Simulation summary

Within r²SCAN, tetragonal ordered In0.5Ga0.5As0.5Sb0.5 (P4mm) (-0.75% (001) biaxial strain) is found to have a density of electronic states g(E) within roughly 0.2 eV on either side of the Fermi level of 0.340 states/eV per atom, a mean Fermi speed of 8.524 10⁵ m/s, an intraband plasma frequency ωp (isotropic average) of 5.488 eV, an intraband plasma energy for polarisation parallel to the basal plane of 6.555 eV, a Drude plasma frequency for light polarized along c of 2.098 eV and a ⟨ρλ⟩ (orientational average) of 16.12 10⁻¹⁶ Ω m².

VGeO4 (I-4) (-3% uniaxial strain along [001], other dimensions held) was studied in LDA, where its density of electronic states g(E) within roughly 0.2 eV on either side of the Fermi level equals 0.569 states/eV per atom, its degree of spin polarisation around EF equals 99.50 % and its largest single-site spin moment (m_max) equals 0.875 Bohr magnetons.

cubic ordered Ta0.5Nb0.5Al2 (F-43m) (using the ZrNbAl4 cell parameters) was studied in SCAN, where its density of electronic states g(E) within roughly 0.2 eV on either side of the Fermi level equals 0.682 states/eV per atom.

cubic ZrIrCoAl (F-43m) (+1.2% (001) biaxial strain) was studied in PBEsol+SOC, where its density of electronic states g(E) within roughly 0.2 eV on either side of the Fermi level equals 0.376 states/eV per atom, its largest single-site spin moment (m_max) equals 0.964 Bohr magnetons and its maximum on-site orbital magnetic moment (absolute value) equals 0.019 Bohr magnetons.

La2TiTe (R-3m) (on the lattice of La2IrTe) was studied in HSE, where its density of electronic states g(E) within roughly 0.2 eV on either side of the Fermi level equals 0.635 states/eV per atom, its degree of spin polarisation around EF equals -18.00 % and its largest single-site spin moment (m_max) equals 1.908 Bohr magnetons.

Within HSE, tetragonal CaCu2Ag2 (I4/mmm) is found to have a density of electronic states g(E) within roughly 0.2 eV on either side of the Fermi level of 0.325 states/eV per atom.

tetragonal WCo3Al2 (P4/mmm) (-1.5% (001) biaxial strain) was studied in r²SCAN+rVV10, where its density of electronic states g(E) within roughly 0.2 eV on either side of the Fermi level equals 0.384 states/eV per atom, its strain-induced change in total energy equals 7.410 meV per atom and its average in-plane stress (tensile positive) equals -6.771 GPa.

Within r²SCAN, CaScZn4 (Pmmm) is found to have a density of electronic states g(E) within roughly 0.2 eV on either side of the Fermi level of 0.505 states/eV per atom.

orthorhombic SrSbAs (Cmcm) was studied in GGA-PBEsol (remark: doubtful), where its density of electronic states g(E) within roughly 0.2 eV on either side of the Fermi level equals 0.288 states/eV per atom.

Within HSE, orthorhombic Ta2PtPd (Cmmm) (+1.5% (001) biaxial strain) is found to have a density of electronic states g(E) within roughly 0.2 eV on either side of the Fermi level of 0.493 states/eV per atom, a mean Fermi speed of 6.455 10⁵ m/s and an average in-plane stress (tensile positive) of 7.656 GPa.

cubic TaMn4Ru (F-43m) (+2% equibiaxial strain in (111), other strain components zero) was studied in BEEF-vdW, where its density of electronic states g(E) within roughly 0.2 eV on either side of the Fermi level equals 1.114 states/eV per atom, its strain-induced change in total energy equals 17.91 meV per atom and its average in-plane stress (tensile positive) equals 11.23 GPa.

Within GGA-PBEsol, V3WSi2 (Fmm2) (on the lattice of Ta3WSi2) is found to have a density of electronic states g(E) within roughly 0.2 eV on either side of the Fermi level of 1.155 states/eV per atom, an intraband plasma frequency ωp (isotropic average) of 2.962 eV and a ⟨ρλ⟩ (orientational average) of 12.55 10⁻¹⁶ Ω m².

monoclinic BaPd2Sn2 (C2/m) was studied in MVS, where its density of electronic states g(E) within roughly 0.2 eV on either side of the Fermi level equals 0.533 states/eV per atom.

hexagonal TiNbAlC (P-6m2) was studied in r²SCAN, where its density of electronic states g(E) within roughly 0.2 eV on either side of the Fermi level equals 0.339 states/eV per atom.

Within SG4, rhombohedral MgTaN2 (R-3m) is found to have a density of electronic states g(E) within roughly 0.2 eV on either side of the Fermi level of 0.255 states/eV per atom, a mean Fermi speed of 6.853 10⁵ m/s, an intraband plasma frequency ωp (isotropic average) of 5.662 eV, an intraband plasma energy for polarisation parallel to the basal plane of 6.592 eV, a Drude plasma frequency for light polarized along c of 3.043 eV and a ⟨ρλ⟩ (orientational average) of 10.98 10⁻¹⁶ Ω m².

trigonal Ti6N (P-31m) (+1.5% equibiaxial strain in (0001), other strain components zero) was studied in MS-PBEl, where its density of electronic states g(E) within roughly 0.2 eV on either side of the Fermi level equals 0.759 states/eV per atom, its strain-induced change in total energy equals 6.813 meV per atom and its average in-plane stress (tensile positive) equals 4.650 GPa.

tetragonal Co3Al2Si (P4/mmm) was studied in GGA-PBEsol, where its density of electronic states g(E) within roughly 0.2 eV on either side of the Fermi level equals 0.490 states/eV per atom, its degree of spin polarisation around EF equals 24.17 %, its shear modulus (VRH average) equals 106.2 GPa, its E_Hill equals 271.5 GPa, its second-order elastic constant C11 equals 303.9 GPa and its second-order elastic constant C12 equals 159.0 GPa.

Within r²SCAN, tetragonal NiAu4Cd (P4/mmm) is found to have a density of electronic states g(E) within roughly 0.2 eV on either side of the Fermi level of 0.436 states/eV per atom.

Within r²SCAN+D3(BJ), LaCd5 (P6/mmm) is found to have a density of electronic states g(E) within roughly 0.2 eV on either side of the Fermi level of 0.406 states/eV per atom.

Within PBEsol+D3, HgBiAs (R3m) is found to have a density of electronic states g(E) within roughly 0.2 eV on either side of the Fermi level of 0.303 states/eV per atom and a mean Fermi speed of 7.803 10⁵ m/s.

Within r²SCAN+SOC, tetragonal MgLaRhGe2 (I-4m2) is found to have a density of electronic states g(E) within roughly 0.2 eV on either side of the Fermi level of 0.399 states/eV per atom.

Within HSE, MgYIr4 (F-43m) is found to have a density of electronic states g(E) within roughly 0.2 eV on either side of the Fermi level of 0.697 states/eV per atom.

orthorhombic Ta2Pb (Cmcm) was studied in SG4, where its density of electronic states g(E) within roughly 0.2 eV on either side of the Fermi level equals 0.542 states/eV per atom.

tetragonal InTlBi2 (I-42d) was studied in GAM, where its density of electronic states g(E) within roughly 0.2 eV on either side of the Fermi level equals 0.253 states/eV per atom.